First-principles data

Calculations on the monocation [Ru(C<sub>5</sub>H<sub>7</sub>O<sub>2</sub>)<sub>2</sub>(H<sub>2</sub>O)<sub>2</sub>]⁺ in water solution (octahedral, doublet, ligand bound by 4 carbonyl O; ligand, in any protonation state: acetylacetonate) with B3LYP-D4/C-PCM with no outer waters yield a shortest bond length from Ru to the ligand's carbonyl O of 1.976 Å, a longest bond length from Ru to the ligand's carbonyl O of 2.006 Å and a r(Ru–O<sub>water</sub>) of 2.118 angstrom.